Calculated properties

We ran PBEsol on HSE06 geometries on Al_N in w-aluminium nitride (q = +1, S = 3/2, approximately C_3v symmetry) and found that its total net spin on aluminum atoms is 2.12 electrons and its total net spin on nitrogen atoms is 0.88 electrons.
We ran DFT-HSE06 on interstitial H in alpha-Al2O3 (R-3c) (charge 0, spin 1/2, about S6 symmetry) (remark: this charge is never the stable one) and found that its total net spin on aluminum atoms is 0.02 electrons, its total net spin on hydrogen atoms is 0.66 electrons and its total net spin on oxygen atoms is 0.32 electrons.